First-principles data

## clean ruthenium (0001) surface, dicarbonyl(cyclopentadienyl)(ethyl)ruthenium adsorbed on a full inhibitor layer of acetic acid (bound by AcOH → C2H3O2* + ½ H2; 7.6 per nm²), A = 1.57 nm², P = 10 Pa
transition-state theory on rev-vdW-DF2//r²SCAN+rVV10 results
remark: not checked against measurements; with estimated vibrations
log10 θ_eq of the intact molecule at 250 °C, neglecting reactions: -11.1